First-principles data

* Sn4Ni3 (C2/m), (001) surface, film thickness 15.0 Å: DFT (PBEsol) WF 4.38 eV
* RhRu (C2), (100) surface, film thickness 5.7 Å: r2SCAN meta-GGA WF 4.73 eV
* SnGaCo2 (P4/mmm), (110) surface, film thickness 8.6 Å: DFT (PBE) WF 4.51 eV
* Tc2NbTa, (110) thin film, thickness ≈ 9 Å, Hf substituted for the outermost Ta: r2SCAN meta-GGA WF 4.51 eV
* Al3Cu4 (C2/m), (100) surface, film thickness 4.2 Å: r2SCAN meta-GGA WF 4.48 eV
* Th2SiGe (Pmc21), (010) surface, film thickness 11.7 Å: r2SCAN meta-GGA WF 3.31 eV
* ZnZrHf, (110) thin film, thickness ≈ 9 Å, Cd substituted for the outermost Zn: RPBE WF 4.04 eV
* PtZrSi (Pnma), (001) surface, film thickness 7.5 Å: rev-vdW-DF2 WF 4.22 eV
* CoNi2Si6 (I4/mmm), (100) surface, 3.8 Å film: DFT (PBE) WF 4.51 eV
* NbMn, (010) film, about 11 Å thick ({110} on the underlying cubic axes): DFT (PBEsol) WF 4.53 eV
* AgAu (R-3m), (10-10) surface, film thickness 5.9 Å: DFT (PBEsol) WF 4.71 eV
* barium silicide (BaSi2) (P6/mmm), (11-20) surface, film thickness 16.4 Å: r²SCAN+SOC WF 3.05 eV